Computed values

B8 AlP, at 2 GPa | LDA | average volume per atom: 15.3 Å³/atom
rock-salt BaO (Fm$\bar{3}$m, no. 225), +1.2% biaxial strain in the (001) plane | rigid-ion Morse (force field) | average volume per atom: 21.2 Å³/atom